We ran GGA-PBEsol on WNbSi4 (100) in Cmmm (6.9 Å thin film) and found that its average DOS within approximately ±0.2 eV of the Fermi level is 0.802 states/eV per atom.

When the (0001) surface of dhcp Al in P63/mmc (4.7 Å film) is calculated with GGA-PBEsol (remark: doubtful), the average DOS within approximately ±0.2 eV of the Fermi level is 0.601 states/eV per atom.